Crystal	Case	Functional	Remark	Thermochemical threshold Eth(0 K) [eV]
dissociative electron attachment to gas-phase GaHI2 yielding GaI2⁻ + H	-	r2SCAN-D4//ωB97X-D3(BJ)	not checked against measurements	-0.10
gas-phase dissociative ionization e⁻ + Ni(MeCp) → Ni + MeCp⁺ + 2 e⁻	-	B2GP-PLYP-D3(BJ)//ωB97X-D3(BJ)	not checked against measurements; a ground state's spin is unsure	10.63
the gas-phase dissociative ionization e⁻ + Cu(acac)(N2) → Cu(N2)⁺ + acac + 2 e⁻	acac: acetylacetonato	B2GP-PLYP-D3(BJ)//ωB97X-D3(BJ)	not checked against measurements	11.12
gas-phase dissociative electron attachment e⁻ + AlCpCl2 → AlCl2 + Cp⁻	-	ωB97M-V//ωB97X-D3(BJ)	not checked against measurements	1.74
the gas-phase ion-pair formation e⁻ + HfCpCl3 → HfCl3⁺ + Cp⁻ + e⁻	-	PBE0-D3(BJ)//ωB97X-D3(BJ)	not checked against measurements	10.46
the gas-phase dissociative electron attachment e⁻ + AlF(NH2) → Al(NH2) + F⁻	-	PBE0-D3(BJ)//ωB97X-D3(BJ)	not checked against measurements	1.67
dissociative attachment (e + BrF → Br + F⁻, gas phase)	-	r2SCAN-D4//ωB97X-D3(BJ)	not checked against measurements	-0.75
the gas-phase dissociative ionization e⁻ + CpH → Cp⁺ + H + 2 e⁻	parent molecule: cyclopentadiene	PBE0-D3(BJ)//ωB97X-D3(BJ)	-	11.56